niobium pentoxide (Nb2O5) (C2, no. 5) by HSE06 => κph at 300 K along the most thermally conductive direction, from the BTE at the HSE06 level 4.22 W m⁻¹ K⁻¹
Ge2VO6 (P42/mnm), temperature: 300 by HSE06 (remark: without scattering by spins) => κph at 300 K along the most thermally conductive direction, from the BTE at the HSE06 level 31.73 W m⁻¹ K⁻¹, isotopically pure mean κL at 300 K (HSE06, BTE) 26.01 W m⁻¹ K⁻¹, κph(300 K) along a from HSE06 Boltzmann transport calculations 21.96 W m⁻¹ K⁻¹, lattice contribution to the thermal conductivity along b at 300 K (Boltzmann transport, HSE06 hybrid functional) 21.96 W m⁻¹ K⁻¹, BTE-predicted c-direction phonon thermal conductivity κph at 300 K in HSE06 31.73 W m⁻¹ K⁻¹
CuPdO2 (Pmna, no. 53), temperature: 300 by HSE06 (remark: without scattering by spins) => κph at 300 K along the most thermally conductive direction, from the BTE at the HSE06 level 78.32 W m⁻¹ K⁻¹, isotopically pure mean κL at 300 K (HSE06, BTE) 79.72 W m⁻¹ K⁻¹, κph(300 K) along a from HSE06 Boltzmann transport calculations 71.62 W m⁻¹ K⁻¹, lattice contribution to the thermal conductivity along b at 300 K (Boltzmann transport, HSE06 hybrid functional) 73.66 W m⁻¹ K⁻¹, BTE-predicted c-direction phonon thermal conductivity κph at 300 K in HSE06 78.32 W m⁻¹ K⁻¹
ordered Hg0.5Zn0.5Te (I-42d, no. 122), temperature: 300 by HSE06 => κph at 300 K along the most thermally conductive direction, from the BTE at the HSE06 level 1.69 W m⁻¹ K⁻¹, isotopically pure mean κL at 300 K (HSE06, BTE) 1.63 W m⁻¹ K⁻¹, four-phonon scattering fraction for heat-carrying phonons at 300 K (BTE, HSE06) 25.0 %, phonon MFP at 50% of cumulative κL at 300 K from the HSE06 Boltzmann transport equation 109.5 nm, κph(300 K) along a from HSE06 Boltzmann transport calculations 1.59 W m⁻¹ K⁻¹, lattice contribution to the thermal conductivity along b at 300 K (Boltzmann transport, HSE06 hybrid functional) 1.59 W m⁻¹ K⁻¹
CsTlCu2O2 (Pmmn, no. 59), temperature: 300 by HSE06 => κph at 300 K along the most thermally conductive direction, from the BTE at the HSE06 level 0.60 W m⁻¹ K⁻¹, isotopically pure mean κL at 300 K (HSE06, BTE) 0.50 W m⁻¹ K⁻¹, four-phonon scattering fraction for heat-carrying phonons at 300 K (BTE, HSE06) 22.2 %, phonon MFP at 50% of cumulative κL at 300 K from the HSE06 Boltzmann transport equation 6.4 nm, κph(300 K) along a from HSE06 Boltzmann transport calculations 0.60 W m⁻¹ K⁻¹, lattice contribution to the thermal conductivity along b at 300 K (Boltzmann transport, HSE06 hybrid functional) 0.59 W m⁻¹ K⁻¹
vanadium monoxide (VO) (Pmmn, no. 59), temperature: 300 by HSE06 (remark: without scattering by spins) => κph at 300 K along the most thermally conductive direction, from the BTE at the HSE06 level 65.05 W m⁻¹ K⁻¹, isotopically pure mean κL at 300 K (HSE06, BTE) 55.02 W m⁻¹ K⁻¹, κph(300 K) along a from HSE06 Boltzmann transport calculations 65.05 W m⁻¹ K⁻¹, lattice contribution to the thermal conductivity along b at 300 K (Boltzmann transport, HSE06 hybrid functional) 53.36 W m⁻¹ K⁻¹, BTE-predicted c-direction phonon thermal conductivity κph at 300 K in HSE06 46.56 W m⁻¹ K⁻¹
Ga2GeO5 (P-1, no. 2) by HSE06 => κph at 300 K along the most thermally conductive direction, from the BTE at the HSE06 level 10.18 W m⁻¹ K⁻¹
ordered Ge0.5Si0.5 (R-3m, no. 166), temperature: 300 by HSE06 => κph at 300 K along the most thermally conductive direction, from the BTE at the HSE06 level 94.85 W m⁻¹ K⁻¹, isotopically pure mean κL at 300 K (HSE06, BTE) 107.33 W m⁻¹ K⁻¹, four-phonon scattering fraction for heat-carrying phonons at 300 K (BTE, HSE06) 6.5 %, phonon MFP at 50% of cumulative κL at 300 K from the HSE06 Boltzmann transport equation 1143.2 nm, κph(300 K) along a from HSE06 Boltzmann transport calculations 94.85 W m⁻¹ K⁻¹, lattice contribution to the thermal conductivity along b at 300 K (Boltzmann transport, HSE06 hybrid functional) 94.85 W m⁻¹ K⁻¹